## NbVCu (P21/m)
DFT (r2SCAN) results
average Bader charge of Nb: 0.38 e
average Bader charge of V: 0.24 e
average Bader charge of Cu: -0.62 e

## Ti2RhZn (P4/mmm)
DFT (r2SCAN) results
average Bader charge of Ti: 1.31 e
average Bader charge of Rh: -1.63 e
average Bader charge of Zn: -0.99 e

## La5Ru2Pt2 (Cmce)
DFT (r2SCAN) results
average Bader charge of La: 1.27 e
average Bader charge of Ru: -1.54 e
average Bader charge of Pt: -1.62 e

## Nb3Ni6Al2 (Im-3m)
DFT (r2SCAN) results
average Bader charge of Nb: 0.78 e
average Bader charge of Ni: -0.93 e
average Bader charge of Al: 1.63 e